First-principles data

| Crystal | Symmetry | Method | Calculated smallest direct gap [eV] |
|---|---|---|---|
| Mg₄As₂O | No. 139 | HSE06 | 2.216 |